* Au2CdIn2 [P63/mmc]: DFT-r2SCAN G 12 GPa, Young's modulus 34 GPa